Computed values

| crystal | symmetry | system | theory | remark | E_f(strained) − E_f(unstrained) for q = +2 at E_F = E_VBM, hydrostatic ΔV/V_0 = +1.5% [meV] | change in defect formation energy at +2% biaxial strain in the (001) plane for charge state +2, with the Fermi level at the VBM [meV] | strain-induced shift in formation energy for the lowest-energy defect orientation, uniaxial stress along [100], +1% strain, q = +2, E_F = E_VBM [meV] |
|---|---|---|---|---|---|---|---|
| anatase titanium dioxide | I41/amd | O vacancy defect (VO), energetically preferred configuration in each charge state | HSE06 | an unsure charge correction; not checked against measurements | -185 | -193 | -117 |